First-principles data

| Crystal | Space group | System | Theory | Remark | Result |
|---|---|---|---|---|---|
| monoclinic HfO2 | P21/c | In on Hf's site next to Nb on Hf's site, net spin 0 μB at charge 0 and 1 μB at charge -1 | HISS | such values missed their lab check | vertical emission energy for radiative electron capture at charge state 0 1.16 eV; Franck-Condon photoionization energy for electron release from charge -1 3.19 eV |
| amorphous In-Ga-Zn oxide (In:Ga:Zn = 1:1:4) | - | Ga atom (bonded to 4 O; 3.72 Å from the defect) at an O vacancy holding one H (charge +1; as H on metal; the missing O was bonded to 1 Ga and 2 Zn; nearest metals Ga at 1.8 Å, Zn at 2.1 Å, Zn at 2.8 Å, Zn at 3.2 Å and Zn at 3.3 Å) | HSE06 on r2SCAN geometries | such values missed their lab check; a learned potential made the glass | ⁷¹Ga C_Q 20.6 MHz |
| heavily doped GaSb (F-43m) with 3.12% substitution of Ga by Hg ([Hg] = 5.5×10²⁰ cm⁻³) | - | neutral dopant repeated periodically, cell clamped at the dopant-free r2SCAN+rVV10 lattice, SO coupling ignored | r2SCAN | not checked against measurements | number of mobile holes per impurity atom 1 |
| gaseous ReBr4 | - | name: rhenium tetrabromide | binary-encounter-Bethe (BEB) theory on G0W0 levels//ωB97X-D3(BJ) | not checked against measurements | 10 eV total electron ionisation (EI) cross-section 0.283 Å²; 12 eV total electron ionisation (EI) cross-section 1.38 Å²; 15 eV total electron ionisation (EI) cross-section 5.25 Å²; 20 eV total electron ionisation (EI) cross-section 11.1 Å²; 30 eV total electron ionisation (EI) cross-section 17.9 Å²; 50 eV total electron ionisation (EI) cross-section 22.4 Å² |